Computed values

compound, space group, case, theory, remark, result
MgTeMoO6, P21212, "two-dimensional structure, 2-layer slab", r2SCAN meta-GGA, -, effective mass of electrons 1.16 mₑ
BaTiH4, R-3m, -, r2SCAN meta-GGA, -, density of electronic states g(E) within roughly 0.2 eV on either side of the Fermi level 0.477 states/eV per atom
YLuO3, R-3, -, HISS, -, calculated smallest direct gap 6.892 eV
Mg4TeSeS10, P-1, -, r2SCAN meta-GGA, -, average volume per atom 21.2 Å³ per atom
Au2SiTe4, I-42m, -, DFT (PBEsol), -, ΔEf 0.02 eV atom⁻¹
Nb2MoWS6Se2, P1, -, vdW-DF, doubtful: it includes the strain energy of another functional's geometry, ΔE_mix vs. Cm NbMoS3Se and Cm NbWS3Se -0.826 meV/atom
Mg3Pt12Ge, P4/mmm, -, HSE06 hybrid DFT, -, density of electronic states g(E) within roughly 0.4 eV on either side of the Fermi level 0.559 states/eV per atom
Ag2ZrCl6(0001) surface, R-3, 11.7 Å slab, r2SCAN meta-GGA, -, surface energy σ 0.03 J m⁻²
Sc2Co6B, Fm-3m, "neutral Sc-site vacancy (VSc), 36 atoms per supercell", r²SCAN+rVV10, -, density of electronic states g(E) within roughly 0.4 eV on either side of the Fermi level 0.708 states/eV per atom; spin polarisation near the Fermi level -75.37 %; net spin magnetic moment per cell 21.89 μB; maximum site-projected spin moment 1.294 μB
CaV2O5, P21/m, -, LDA+U, -, maximum site-projected spin moment 0.978 μB
GeSe, Imm2, "(100) surface, 11.3 Å film", HSE06 hybrid DFT, -, average nearest-neighbor distance 2.498 Å; slab thickness between the outermost nuclei 9.781 Å; separation of the closest pair of atoms 2.250 Å
Ti4CN3(110) surface, P2/c, 7.6 Å slab, HSEsol, -, workfunction 2.71 eV